1. SnSb2O6 (C2/c), -1.6% biaxial strain in the (001) plane: SOGGA11 theoretical band gap 0.00 eV
2. rocksalt BaO (Fm-3m), +1.5% shear strain between [001] and [110]: sX-LDA (remark: doubtful) me* 0.48 m0; vs lab value: unstrained BaO (phase not stated): electron mass = 0.59 m_e (600 K, Hall mobility)